Q: What does r2SCAN+rVV10 give for triclinic VSbF8 [P1, #1]?
A: The volume is 13.8 Å³ per atom.

Q: What does r2SCANh give for monoclinic Li2FeO3 [C2/m, #12]?
A: The volume is 8.5 Å³ per atom.

Task: estimate the r2SCAN+U result for monoclinic TiV2O5 [Cc, #9].
Answer: volume 10.5 Å³ per atom

Task: estimate the r2SCAN+rVV10 result for monoclinic Au2SnMoS6 [P21/m, #11].
Answer: volume 20.8 Å³ per atom